DFT results

Crystal  Theory  Remark  Migration energy of the substitutional hafnium–rhodium vacancy complex [eV]
diffusion of hafnium in bulk rhodium  PBEsol  the same calculation in r2SCAN missed its lab check  1.96